TiMoN (titanium molybdenum nitride) (space group P3m1) was studied in WC (remark: doubtful: it includes the strain energy of another functional's geometry), where its formation energy equals -0.99 eV atom⁻¹.
Within PBE, RbHgBr3 (rubidium mercury bromide) (space group Pm-3m) is found to have an average volume per atom of 36.1 Å3/atom.
Sr2InTaO6 (strontium indium tantalum oxide) (space group Fm-3m) was studied in PBE, where its mh* (harmonic average over directions) equals 1.285 m0.
PtCoSi (platinum cobalt silicide) (space group P3m1) was studied in MACE-MPA-0 (machine-learned potential) (remark: without LO-TO splitting), where its highest-frequency Γ mode without LO–TO splitting equals 375 cm-1.